[ωB97M-V//r²SCAN+rVV10] amorphous SiO2 surface with OH groups at a density of 4.1 nm⁻², following the adsorption step Ru(PhEt)(Et-chd) + O-H* → O-Ru(PhEt)(Et-chd·H)*, reaction Ru(PhEt)(Et-chd·H)* + H2 → RuH(PhEt)(Et-chd·H)* + H* (with that H on an atom that held the fragment), simulation cell cross-section 1.45 nm² (remark: not checked against measurements; a lower path may exist; one patch of a glass that a learned potential made; other bonds change too; the precursor's own reaction is doubtful; the saddle may be that of another motion; the slab has a lower form): barrier height measured from the adsorbed state = 0.74 eV, transition-state energy relative to the separated reactants = 0.65 eV
[r²SCAN+rVV10] amorphous Si3N4 with 4.3 F and 4.3 NH per nm², reaction RuO4 → RuO4* (in which the surface's N-Si bond parts), 1.16 nm² cell (remark: this method missed its lab check on barriers; its edge-sharing tetrahedra may be unusually reactive; one patch of a glass that a learned potential made; the slab has a lower form): barrier height measured from the adsorbed state = 1.10 eV, transition-state energy relative to the separated reactants = 0.52 eV
[r²SCAN+rVV10] unpassivated, adsorbate-free Si(001) surface, 2×1, reaction GeH2(g) → GeH2* (addition to dangling bonds; the Ge atom bridges the two sites) at neighbouring atoms of two dimers in one row (bare Ge and bare Ge), periodic surface cell, 2.36 nm² (remark: this method missed its lab check on barriers; a state with two lone dangling bonds may have a lower, spin-polarized form; no saddle was found): activation energy from the start of the reaction path = 0.00 eV
[RPBE//r²SCAN+rVV10] H-covered 4H-SiC(000-1) with bilayer steps, apart from the reacting sites, reaction H2(g) + Cl* → H* + HCl(g) (exchange with a surface group; the two bonds swap partners) at a surface Si atom at a step's edge, co-adsorbed H on an adjacent Si, slab supercell with 2.62 nm² surface area per side (remark: not checked against measurements): ΔE‡ (from the adsorbed state) = 2.44 eV, transition-state energy relative to the separated reactants = 2.46 eV, reverse reaction barrier relative to the adsorbed product state = 1.82 eV